Simulation summary

Compound & Space group & Functional & Remark & Energy of mixing from K4InBr5 and K4InCl5 in the I4/m structure [meV/atom] \\
\hline
K$_{4}$InBrCl$_{4}$ & Cm, no. 8 & r2SCAN+D3(BJ) & doubtful: it includes the strain energy of another functional's geometry & 3.929 \\
K$_{4}$InBr$_{2}$Cl$_{3}$ & C2/m, no. 12 & PET-OMAD-S (machine-learned potential) & - & 5.512 \\